DFT results

[r2SCAN+rVV10] pristine amorphous InGaZnO₄, etch step Cl2(g) → Cl (on 1 O) + Cl (on 1 Zn) (Cl2 breaking its Cl-Cl bond), simulation cell of 1.16 nm² (remark: one patch of a glass that a learned potential made; the molecule's bond ends only stretched, and its full parting wasn't followed): vibrational zero-point correction to the product energy with respect to the infinitely separated reactants = 0.03 eV
[r2SCAN+rVV10] pristine α-Al₂O₃(1-102), etch step (*F)2(*O)(*OH)2AlF → the surface without it + AlF3(g) (AlF3 leaving; once the site has reacted with 3 HF), simulation cell of 1.22 nm² (remark: other bonds change too): zero-point energy correction to ΔE_rxn, products separated = -0.01 eV
[r2SCAN+rVV10] amorphous La2Si2O7, reaction Si-O + HF → Si-F + H-O of one molecule with one Si-O bond, at one 1.6 Å bond picked as typical, with the attacked Si bonded to 4 O, and the leaving O to 1 Si and 2 La at angles of 124° and 134° to the bond (remark: a learned potential made the glass; other bonds change too; the molecule splits at another bond first): zero-point contribution to the energy of reaction (referenced to the isolated molecule and pristine glass) = 0.11 eV
[r2SCAN+rVV10] AlN(0001)-2x2 (clean, with Al adatoms), reaction SiH2Cl2(g) → SiH2Cl* + Cl* (dissociative adsorption; SiH2Cl goes to the Al rest atom and Cl to the Al adatom) at an adatom and the nearest rest atom (bare Al and bare Al), in-plane supercell area of 1.00 nm² (remark: other bonds change too; the product isn't quite the equation's): zero-point correction to the energy of reaction, from isolated reactants to the product = -0.03 eV
[r2SCAN+rVV10] hydroxylated bixbyite In2O3(111), with 3.4 bridging OH per nm², reaction O-H* + GaCl3 → O-GaCl2* + HCl (first ligand exchange), 1.78 nm² cell (remark: other bonds change too): ZPE(separated products) − ZPE(separated reactants) = -0.07 eV
[r2SCAN+rVV10] amorphous CaMgSi₂O₆ network, reaction Mg-O + HF → Mg-F + H-O of one molecule with one Mg-O bond, r(Mg–O) = 1.9 Å, θ(Mg–O–Si) = 141°, one bond selected for low ETS, attacked Mg CN = 4 (O), leaving O CN = 1 (Si) + 1 (Mg) (remark: a learned potential made the glass; other bonds change too; the molecule falls apart with no barrier; the attacked bond doesn't fully break): zero-point contribution to the energy of reaction (referenced to the isolated molecule and pristine glass) = 0.11 eV
[r2SCAN+rVV10] amorphous La2Hf2O7, reaction La-O + HCl → La-Cl + H-O of one molecule with one La-O bond, at one 2.41 Å bond picked for a low transition state and for a low product, with the attacked La bonded to 6 O, and the leaving O to 1 Hf and 2 La at angles of 86° and 117° to the bond (remark: a learned potential made the glass; other bonds change too; the molecule falls apart with no barrier; the attacked bond doesn't fully break; the energy may include a settling of the glass): zero-point contribution to the energy of reaction (referenced to the isolated molecule and pristine glass) = 0.16 eV
[r2SCAN+rVV10] otherwise H-terminated 4H-SiC(0001), reaction Si2H6(g) → SiH3* + SiH3* (dissociative adsorption) at two neighbouring top atoms (bare Si and bare Si), A = 0.98 nm² per surface cell (remark: its electronic state is in doubt): ΔE_ZPE of the product state, referenced to the separated reactants = 0.10 eV
[r2SCAN+rVV10] monolayer MoS2, with one top S in 16 missing, reaction AlMe3 → AlMe2* + Me* (dissociative adsorption), A = 1.40 nm² per surface cell (remark: the path was followed in a higher electronic state): ΔE_ZPE of the product state, referenced to the separated reactants = 0.05 eV
[r2SCAN+rVV10] bare Co(0001), reaction Mo(CO)6 → Mo(CO)5* + CO* (dissociative adsorption), 0.84 nm² cell (remark: the product has a lower form): ΔE_ZPE of the product state, referenced to the separated reactants = -0.08 eV
[r2SCAN+rVV10] amorphous SiO₂ functionalized with Si-CH₃ at 4.1 groups per nm², etch step (*O)2Si(CH3)2 + HF(g) + NH3(g) → (*O)SiF(CH3)2 + *OH + NH3(g) (HF breaking the Si-O back bond, with NH3 as the proton's relay), fourfold-coordinated Si, initially 1.64/1.65 Å from its O neighbors and 1.84/1.85 Å from its C neighbors, 1.64 Å bond dissociates, 1.45 nm² simulation cell (remark: may include the release of crowding strain; one patch of a glass that a learned potential made; one site of one small amorphous model): ΔE_ZPE (separated reactants → separated products) = 0.08 eV
[r2SCAN+rVV10] fully OH- and H-capped GaAs(110), with one OH atop each uppermost Ga and one H atop each uppermost As, etch step *Ga + *AsH + HF(g) + NH3(g) → *Ga-F + *AsH-H + NH3(g) (HF splitting its H-F bond over Ga and AsH, with NH3 as the proton's relay), surface area of 1.35 nm² per cell (remark: other bonds change too; the surface is metastable, as it has a lower form): ZPVE correction to ΔE_rxn (separated products relative to separated reactants) = 0.00 eV
[r2SCAN+rVV10] bare InAs(110), etch step ClF3(g) → ClF2 (on 1 As and 1 In) + F (on 1 In) (ClF3 breaking its Cl-F bond), 1.57 nm² cell: vibrational zero-point correction to the product energy with respect to the infinitely separated reactants = -0.02 eV
[r2SCAN+rVV10] Si(110):H (1 H per top Si), etch step (*Si)(*SiH)2Si• + Cl2(g) → (*Si)(*SiH)2SiCl + Cl(g) (the dangling bond taking Cl from Cl2), simulation cell of 1.25 nm² (remark: other bonds change too; without the halogen atom's spin-orbit coupling): ΔE_ZPE (separated reactants → separated products) = 0.01 eV
[r2SCAN+rVV10] amorphous Hf₂Si₂O₅N₂ network, reaction Si-O + H2 → Si-H + H-O of one molecule with one Si-O bond, at one 1.59 Å bond picked as typical, with the attacked Si bonded to 2 O and 2 N, and the leaving O to 1 Si and 1 Hf at an angle of 171° to the bond (remark: a learned potential made the glass; the attacked bond doesn't fully break): zero-point contribution to the energy of reaction (referenced to the isolated molecule and pristine glass) = 0.26 eV
[r2SCAN+rVV10] α-AlF₃(01-12), 5c site, ligand transfer F* + SiCl3(CH3) → Cl* + SiFCl2(CH3), which hands Cl to a top Al atom (originally bonded to 5 F), surface area of 1.92 nm² per cell (remark: the ligand ends on another atom): ZPVE correction to ΔE_rxn (separated products relative to separated reactants) = 0.00 eV